Computed values

Within GGA-PBE, trigonal S1 Se1 Te4 Zn6 [#143] is found to have an electron effective mass of 0.10 electron masses.

Within DFT-LDA, a sheet of Ba2SnGeSe4 is found to have an electron effective mass of 0.27 electron masses.

Within rev-vdW-DF2, half-Heusler ScPdSb [#216] (remark: doubtful: the gap is so narrow that the bands may be inverted) is found to have an electron effective mass of 0.83 electron masses.

forsterite (magnesium orthosilicate) [#62] (uniaxial strain ε = +1.6% along [100]) was studied in r²SCAN, where its electron effective mass equals 0.42 electron masses.

Within GGA-PBE, trigonal ordered In<sub>0.5</sub>Al<sub>0.5</sub>N [#156] is found to have an electron effective mass of 0.12 electron masses.

trigonal ordered Hf<sub>0.75</sub>Ti<sub>0.25</sub>S<sub>2</sub> [#164] was studied in r2SCAN+rVV10 (remark: doubtful), where its electron effective mass equals 1.15 electron masses.

Within GGA-PBE, orthorhombic Sc<sub>2</sub>InAlN<sub>4</sub> (scandium indium aluminum nitride) [#47] ((001) plane strained biaxially by +1.5%) is found to have an electron effective mass of 0.26 electron masses.

Within DFT-LDA, tetragonal ordered Hf<sub>0.75</sub>Zr<sub>0.25</sub>O<sub>2</sub> [#121] is found to have an electron effective mass of 0.79 electron masses.